First-principles data

## amorphous Si4O5N2, reaction Si-N + H2 → Si-H + H-N of one molecule with one Si-N bond, at one 1.73 Å bond picked as typical, with the attacked Si bonded to 2 O and 2 N, and the leaving N to 3 Si at angles of 131° and 131° to the bond, with the molecule beside it, before it reacts
r2SCAN+rVV10 results
remark: a learned potential made the glass
net Bader charge of the silicon atom under attack: 3.19 e
leaving N Bader charge: -2.29 e
Bader charge of the molecule-derived attacking H: -0.02 e
transferred-H Bader charge: 0.02 e

## B-doped silica glass with B/Si = 4/15 (simulated as Si₃₀B₈O₇₂), reaction Si-O + HCl → Si-Cl + H-O of one molecule with one Si-O bond, host alone without the guest molecule, one representative 1.62 Å bond in a 130° Si–O–Si linkage, with 4 O ligands on the Si to be attacked and 2 Si on the leaving O
r2SCAN+rVV10 results
remark: the glass is a bond-switching model
net Bader charge of the silicon atom under attack: 3.27 e
leaving O Bader charge: -1.63 e

## silicon-rich hydrogenated amorphous silicon nitride (SiN:H) with 13% H (modelled as Si52N56H16), reaction Si-H + HCl → Si-Cl + H2 of one molecule with one Si-H bond, at one 1.48 Å bond picked for a low transition state, with the attacked Si bonded to 1 H and 3 N, and the leaving H to 1 Si, at the transition state
r2SCAN+rVV10 results
remark: the glass is a bond-switching model
net Bader charge of the silicon atom under attack: 3.01 e
leaving H Bader charge: -0.23 e
q_Bader(Cl of the molecule): -0.68 e
transferred-H Bader charge: 0.12 e

## amorphous SiOₓ with x = 1.5 (modelled as Si44O66), reaction Si-Si + HCl → Si-Cl + H-Si of one molecule with one Si-Si bond, at one 2.42 Å bond picked for a low product, with the attacked Si bonded to 2 O and 2 Si, and the leaving Si to 2 O and 2 Si at angles of 102°, 111° and 117° to the bond, with the molecule beside it, before it reacts
r2SCAN+rVV10 results
remark: the glass is a bond-switching model
net Bader charge of the silicon atom under attack: 1.62 e
leaving Si Bader charge: 1.70 e
q_Bader(Cl of the molecule): -0.43 e
transferred-H Bader charge: 0.40 e

## amorphous SiBCN with 8% H (modelled as Si28B24N54C8H10), reaction Si-N + HBr → Si-Br + H-N of one molecule with one Si-N bond, at one 1.67 Å bond picked as typical, with the attacked Si bonded to 3 N and 1 C, and the leaving N to 3 Si at angles of 124° and 140° to the bond, in the product
r2SCAN+rVV10 results
remark: the glass is a bond-switching model; other bonds change too; the attacked bond doesn't fully break
net Bader charge of the silicon atom under attack: 2.94 e
leaving N Bader charge: -2.06 e
q_Bader(Br of the molecule): -0.73 e
transferred-H Bader charge: 0.46 e

## non-crystalline SiOₓ of composition x = 1.75 (Si₄₀O₇₀ cell), reaction Si-O + HCl → Si-Cl + H-O of one molecule with one Si-O bond, at one 1.62 Å bond picked as typical, with the attacked Si bonded to 3 O and 1 Si, and the leaving O to 2 Si at an angle of 156° to the bond, in the product
r2SCAN+rVV10 results
remark: the glass is a bond-switching model
net Bader charge of the silicon atom under attack: 2.26 e
leaving O Bader charge: -1.48 e
q_Bader(Cl of the molecule): -0.75 e
transferred-H Bader charge: 0.66 e

## OSG (SiCOH) with one methyl group per Si atom (modeled as Si₂₂C₂₂O₃₃H₆₆), reaction Si-O + CH3OH → Si-OCH3 + H-O of one molecule with one Si-O bond, at one typical 1.63 Å bond, attacked Si bonded to 3 O and 1 C, leaving O bonded to 2 Si at 130° to the bond, before the molecule arrives
r2SCAN+rVV10 results
remark: the glass is a bond-switching model
net Bader charge of the silicon atom under attack: 3.15 e
leaving O Bader charge: -1.64 e

## amorphous Na2Si2O5, reaction Si-O + HF → Si-F + H-O of one molecule with one Si-O bond, at one 1.64 Å bond picked as typical, with the attacked Si bonded to 4 O, and the leaving O to 2 Si at an angle of 130° to the bond, before the molecule comes
r2SCAN+rVV10 results
remark: a learned potential made the glass
net Bader charge of the silicon atom under attack: 3.23 e
leaving O Bader charge: -1.65 e

## amorphous SiO₂ containing one OH for every six silicon atoms (simulated as Si₃₆O₇₅H₆), reaction Si-OH + HBr → Si-Br + H2O of one molecule with one Si-OH bond, at one 1.62 Å bond picked for a low product, with the attacked Si bonded to 4 O, and the leaving O to 1 H and 1 Si at an angle of 118° to the bond, in the product
r2SCAN+rVV10 results
remark: the glass is a bond-switching model
net Bader charge of the silicon atom under attack: 3.13 e
q_Bader(Br of the molecule): -0.69 e

## Hf₂Si₂O₅N₂ (amorphous), reaction Si-O + HCl → Si-Cl + H-O of one molecule with one Si-O bond, at one typical 1.67 Å bond, attacked Si bonded to 2 O and 2 N, leaving O bonded to 2 Si at 129° to the bond, before the molecule arrives
r2SCAN+rVV10 results
remark: a learned potential made the glass
net Bader charge of the silicon atom under attack: 3.15 e
leaving O Bader charge: -1.65 e

## porous carbon-doped oxide (SiCOH) with a methyl-to-silicon ratio of 2:3 (Si₂₇C₁₈O₄₅H₅₄ supercell), reaction Si-O + H2S → Si-SH + H-O of one molecule with one Si-O bond, at one typical 1.63 Å bond, attacked Si bonded to 3 O and 1 C, leaving O bonded to 2 Si at 143° to the bond, before the molecule arrives
r2SCAN+rVV10 results
remark: the glass is a bond-switching model
net Bader charge of the silicon atom under attack: 3.16 e
leaving O Bader charge: -1.65 e

## ZrSiO₄ (amorphous), reaction Si-O + H2 → Si-H + H-O of one molecule with one Si-O bond, at one 1.67 Å bond picked for a low product, with the attacked Si bonded to 4 O, and the leaving O to 1 Si and 2 Zr at angles of 98° and 105° to the bond, with the molecule beside it, before it reacts
r2SCAN+rVV10 results
remark: a learned potential made the glass
net Bader charge of the silicon atom under attack: 3.22 e
leaving O Bader charge: -1.48 e
Bader charge of the molecule-derived attacking H: -0.01 e
transferred-H Bader charge: 0.02 e